Calculated properties

## cubic yttrium oxide in Ia-3, vacancy on the yttrium sublattice adjacent to substitutional nitrogen on the oxygen site, charge +1, spin 1/2, on the Y site with 6 O at a mean 2.28 Å, about C1 symmetry, nucleus: Y with 6 O at 2.16 to 2.80 Å, 3.72 Å from the atom with the most spin
r2SCAN on HSE06 geometries results
remark: the isotropic part lacks core polarization
⁸⁹Y Fermi contact coupling a_iso: -1.10 MHz
⁸⁹Y dipolar hyperfine coupling constant T (A∥ = A_iso + 2T): -0.26 MHz